Simulation summary

1. orthorhombic Au₅MgPd₂ [Pbam], Au(Pd)⁰ defect, 32-atom simulation cell, with respect to the elemental phases: MACE-MPA-0 (machine-learned potential) formation energy E_f 0.37 eV
2. hexagonal Al₃PtTi₂ [P6₃/mmc]: BEEF-vdW (remark: doubtful) mean atomic volume 15.9 Å^3/atom